Simulation summary

Calculations on HCl adsorbed on Ru(0001) precovered with 7.9 Cl per nm² (1.02 nm² cell) with rev-vdW-DF2 (remark: this method missed its lab check on clean surfaces; an adsorbed state may be short-lived; it binds differently on the clean surface) yield a change in adsorption energy from the clean surface (positive if weaker) of 0.20 eV. With RPBE//rev-vdW-DF2, we obtain for MoO2Cl2 adsorbed on Mo(110) precovered with 10.7 Si per nm² (1.12 nm² cell) (remark: the same calculation in rev-vdW-DF2 missed its lab check on clean surfaces; an adsorbed state may be short-lived; it may split as it lands) a change in adsorption energy from the clean surface (positive if weaker) of 2.02 eV.